Q: What does r2SCAN shifted to the HSE06 gap give for Ba2ReO5(OH) (Cm)?
A: The static index of refraction (electronic only) is 2.04, the high-frequency dielectric constant ε_∞ is 4.18, the 589 nm refractive index is 2.11, the double refraction at long wavelengths is 0.169, the birefringence at 589 nm is 0.200 and the Abbe coefficient is 22.